A C atom (bonded to 3 H and O; one of 4 alike) of intact adsorbed Ti(OMe)4 on (2×2) phase of fcc-site O on Ir(111) at 1/4 ML coverage (0.98 nm⁻² coverage) was studied in r²SCAN+rVV10 (remark: a bond of the surface opens), where its min. C-H bond distance equals 1.09 Å, its max. C-H bond distance equals 1.10 Å, its r(C-O) equals 1.42 Å and its vertical distance above the highest heavy atom of the adsorbate-free surface equals 1.7 Å.
The Si_Al–Ca_Al pair in aluminum nitride (AlN) (charge +1, spin 1/2, about C1 symmetry, nucleus: Al with 4 N at 1.86 to 1.90 Å, 1.9 Å from the atom with the most spin, the higher in isotropic coupling's size of 2 such) was studied in DD-PBE0 on HSE06 geometries, where its e²qQ/h of ²⁷Al equals 6.20 MHz and its net spin within the atom's Voronoi cell equals -0.005 electrons.
The recoil ejection of B from the surface of isolated h-BN monolayer (velocity given to the outermost B atom at 50° from the outward normal, random unshadowed azimuth, B-N bonds to the surface: 3, 4.06 nm² cell, T = 0 K) was studied in r²SCAN molecular dynamics (remark: not checked against measurements), where its estimated residual outward kinetic energy of B after escape, for a recoil energy of 20.46 eV equals 0.04 eV, its estimated residual outward kinetic energy of B after escape, for a recoil energy of 22.36 eV equals 1.33 eV and its estimated residual outward kinetic energy of B after escape, for a recoil energy of 37.27 eV equals 9.61 eV.
Within HSE06 ΔSCF on r²SCAN+rVV10 geometries, a Hf atom (in C6H18HfN3; bonded to 3 N, and to 2 O of the surface) of the adsorbed product of the step Hf(NMe2)4 → Hf(NMe2)3* + NMe2* on pristine β-Ga2O3(010) (0.73 nm⁻² coverage) (remark: its lab check passed, but had no case like this; the surface is metastable, as it has a lower form; its calibration, in a metal, may not carry over; the product may have lower forms; less sure for a transition metal in a compound) is found to have a Hf 4f7/2 binding energy (referenced to the vacuum level of the adsorbate-free surface, calibrated to one measured line) of 21.93 eV.
Within HSE06, a Si dangling bond (backed by two Si and one Ge, a centre of the Pb family) with added Br near the interface of SiO2 on Si0.75Ge0.25(001) with the in-plane lattice parameter of the Si0.75Ge0.25 fixed to that of Si (0.9 Å from interface 1 on the Si0.75Ge0.25 side) (remark: one site in one model; the site was built around H, so may be tight; a lower structure may be missing; not checked against measurements) is found to have an Eb(Br) at constant q = 0 (vs. free Br atom, Eb > 0 means bound) of 3.12 eV, a Br BE w.r.t. isolated atom (Fermi level at Si0.75Ge0.25 VB maximum, positive = bound) of 3.12 eV, a bromine binding energy referenced to the isolated atom (Fermi energy at the center of the Si0.75Ge0.25 bandgap, positive if favorable) of 3.12 eV and a binding energy with respect to free atomic bromine for a Fermi level at the Si0.75Ge0.25 conduction-band edge (positive means favourable) of 2.77 eV.
The reaction Si-O + HBr → Si-Br + H-O of one molecule with one Si-O bond in Si28B6P4O75 model of BPSG with three B and two P for every 14 Si (one scissile bond of 1.62 Å selected for a low-lying transition state, with 4 O around the target Si and 2 Si around the leaving O, whose other bond is at 137° to it) was studied in PBE0-D3(BJ) on r²SCAN+rVV10 geometries (remark: not checked against measurements; the glass is a bond-switching model), where its encounter complex energy relative to the infinitely separated molecule and glass equals -0.40 eV.
Within r²SCAN-D4//ωB97X-D3(BJ), the entrance-channel complex of gas-phase protonolysis, MoO2F2 + HN(CH3)2 → MoO2(N(CH3)2)F + HF (spin singlet) (remark: not checked against measurements) is found to have an enthalpy relative to the separated reactants at 298 K of -110.9 kJ/mol.
Within transition-state theory on RPBE with r²SCAN+rVV10's prefactor, a single Au atom adsorbed on the W(110) surface at a biaxial tensile strain of 3% (remark: not checked against measurements) is found to have a Γ_hop per path in the easiest direction at 25 °C of 6.7e+08 s⁻¹, a Γ_hop per path in the easiest direction at 100 °C of 2.9e+09 s⁻¹, a Γ_hop per path in the easiest direction at 250 °C of 1.6e+10 s⁻¹ and a Γ_hop per path in the easiest direction at 400 °C of 4e+10 s⁻¹.
A C atom (bonded to 3 H and C; 2.1 Å above the adsorbate-free surface's top heavy atom; one of 2 alike) of intact adsorbed AlEt3 on bare Ge(100), with buckled dimers (p(2×2)) (coverage 0.78 per nm²) was studied in PBEsol ΔSCF on r²SCAN+rVV10 geometries (remark: not checked against measurements; at best metastable, as a reacted form is lower), where its C 1s binding energy shift relative to C bonded to 3 H and C in gas-phase AlEt3 equals -1.46 eV.
gaseous BiPh (name: phenylbismuth) was studied in G0W0@ωB97X-D3(BJ)//ωB97X-D3(BJ) (remark: not checked against measurements), where its binding energy of occupied level 7, counted from the highest, with levels of like energy grouped equals 12.2 eV, its binding energy of occupied level 8, counted from the highest, with levels of like energy grouped equals 12.6 eV, its binding energy of occupied level 9, counted from the highest, with levels of like energy grouped equals 12.9 eV, its binding energy of occupied level 10, counted from the highest, with levels of like energy grouped equals 13.4 eV, its binding energy of occupied level 11, counted from the highest, with levels of like energy grouped equals 14.5 eV and its binding energy of occupied level 12, counted from the highest, with levels of like energy grouped equals 14.9 eV.
an MFM capacitor at V = 0 (film: Pca21 Hf0.5Zr0.5O2 (001), both electrodes: IrO2 (100) with O termination) (8 cation planes thick, ordered alloy, rutile IrO2 strained to fit the film, abrupt single-domain model, polarization counted from cubic fluorite, with 1/2 N added for each outermost cation at its top interface, polarized away from the top interface, planes counted from the interface that the polarization points away from) was studied in r²SCAN+rVV10 (remark: not checked against measurements; an electrode reconstructed), where its cation–anion polar displacement along the film normal in cation plane 2 equals 0.17 Å, its cation–anion polar displacement along the film normal in cation plane 3 equals 0.22 Å, its cation–anion polar displacement along the film normal in cation plane 4 equals 0.22 Å, its cation–anion polar displacement along the film normal in cation plane 5 equals 0.22 Å, its cation–anion polar displacement along the film normal in cation plane 6 equals 0.21 Å and its cation–anion polar displacement along the film normal in cation plane 7 equals 0.20 Å.
Within r²SCAN+rVV10 on rev-vdW-DF2 geometries, an ordered monolayer of the phosphonic acid C12H27O3P (R-PO(OH)2 → RPO3H* + ½ H2, R = dodecyl) on bare Al(111) surface (remark: this kind of calculation missed its lab check) is found to have a grafting density σ with minimum energy per molecule (σ = 3.63, 4.15 or 4.84) of 3.63 molecules/nm².